First-principles data

Calculations on the neutral point defect V_Te (site 5 of 8) in CdZnTe2 in R3m (48-atom host supercell, chemical potentials taken from the elemental phases) with r²SCAN (remark: doubtful: it includes the strain energy of another functional's geometry) yield a formation energy of 2.30 eV.
Calculations on the neutral point defect V_Al (site 1 of 3) in GaAlSb2 in Pmm2 (24-atom host supercell, chemical potentials taken from the elemental phases) with DFT-LDA (remark: doubtful: it includes the strain energy of another functional's geometry) yield a formation energy of 2.61 eV.
Calculations on a neutral H interstitial in CuInSn in R-3m (24-atom cell, from the pure elements) with r2SCAN+rVV10+SOC (remark: doubtful: it includes the strain energy of another functional's geometry) yield a formation energy of 0.84 eV.
With GGA-PBEsol, we obtain for a neutral Nb-on-Rh antisite in NbRhP in Pnma (24-atom cell, from the pure elements) a formation energy of 0.92 eV.
Calculations on the neutral point defect V_Co (site 1 of 3) in Ti2MoCo9 in R3m (36-atom host supercell, chemical potentials taken from the elemental phases) with MACE-MPA-0 (machine-learned potential) yield a formation energy of 1.58 eV.
With PET-OMat-S (machine-learned potential), we obtain for a neutral S vacancy (2-fold site) in PtGeS2Se in C2/m (30-atom cell, from the pure elements) (remark: doubtful: it includes the strain energy of another functional's geometry) a formation energy of 1.51 eV.
Calculations on a neutral Al vacancy in GaAlN2 in P4/nmm (32-atom cell, from the pure elements) with SCAN+rVV10 yield a formation energy of 7.75 eV.
Calculations on the neutral point defect V_Sn (site 1 of 2) in HfSn2PtS8 in P3m1 (36-atom host supercell, chemical potentials taken from the elemental phases) with r2SCAN+rVV10 yield a formation energy of 3.77 eV.
Calculations on the neutral point defect B_i in Sr2Rh5Zn5 in Pmmm (24-atom host supercell, chemical potentials taken from the elemental phases) with PET-MAD-S 1.6 (machine-learned potential) yield a formation energy of 0.14 eV.
Calculations on the neutral point defect Si_Fe in CaFeNiSi2 in I-4m2 (45-atom host supercell, chemical potentials taken from the elemental phases) with r2SCAN+rVV10 yield a formation energy of 0.22 eV.
Calculations on the neutral point defect H_i in Y2ScGaN4 in C2/m (32-atom host supercell, chemical potentials taken from the elemental phases) with r2SCAN+D3(BJ) (remark: doubtful: it includes the strain energy of another functional's geometry) yield a formation energy of 0.32 eV.
Calculations on the neutral point defect Li_i in TiPtS2Se2 in Pm (24-atom host supercell, chemical potentials taken from the elemental phases) with PET-OMat-S (machine-learned potential) (remark: doubtful: it includes the strain energy of another functional's geometry) yield a formation energy of -1.61 eV.
Calculations on a neutral Al-on-Ti antisite in Ti2Co3Al in P4/mmm (24-atom cell, from the pure elements) with PET-OMat-S (machine-learned potential) yield a formation energy of -0.55 eV.
With HSE, we obtain for a neutral As vacancy (next to 4 Nb and 2 Ta) in TaNb7As3P5 in C2 (32-atom cell, from the pure elements) (remark: doubtful: it includes the strain energy of another functional's geometry) a formation energy of 4.32 eV.
Calculations on a neutral S vacancy (site 7 of 7) in Pb3Bi2S6 in P-1 (44-atom cell, from the pure elements) with DFT-LDA (remark: doubtful: it includes the strain energy of another functional's geometry) yield a formation energy of 2.10 eV.
Calculations on the neutral point defect O_i in TiCu2Ge in P4/mmm (32-atom host supercell, chemical potentials taken from the elemental phases) with GGA-PBEsol yield a formation energy of -2.89 eV.
Calculations on the neutral point defect V_Al in lithium aluminum selenide in I-42d (32-atom host supercell, chemical potentials taken from the elemental phases) with r²SCAN yield a formation energy of 5.47 eV.
Calculations on the neutral point defect Ru_Rh (site 1 of 2) in RuRh3Al4 in Pmmm (32-atom host supercell, chemical potentials taken from the elemental phases) with r2SCAN+D3(BJ)-ATM yield a formation energy of 0.73 eV.
Calculations on a neutral Ra vacancy in LiRaAgAs2 in I-4m2 (25-atom cell, from the pure elements) with GGA-PBEsol yield a formation energy of 3.12 eV.
With GGA-PBEsol, we obtain for the neutral point defect V_Au in La5Ru2Au in Fmmm (32-atom host supercell, chemical potentials taken from the elemental phases) a formation energy of 2.27 eV.
Calculations on a neutral Te vacancy (site 3 of 3) in Pb5CdSe3Te3 in Pmm2 (24-atom cell, from the pure elements) with r²SCAN yield a formation energy of 2.38 eV.
With PET-OMat-S (machine-learned potential), we obtain for the neutral point defect V_Pt in Ca2PtAu in Fm-3m (32-atom host supercell, chemical potentials taken from the elemental phases) a formation energy of 1.47 eV.
With PET-OMat-S (machine-learned potential), we obtain for the neutral point defect C_i in Ag2CuAl in P2/m (32-atom host supercell, chemical potentials taken from the elemental phases) a formation energy of 2.18 eV.
With SevenNet-0 (machine-learned potential), we obtain for a neutral N vacancy (site 6 of 6) in ScAl2N3 in P3m1 (48-atom cell, from the pure elements) a formation energy of 4.71 eV.